DFT results

Formula	Space group	Case	Theory	Electron work function [eV]
ScCo2 (1 1 0) surface	Fd-3m	half a plane of Co termination above ScCo	r2SCAN	3.74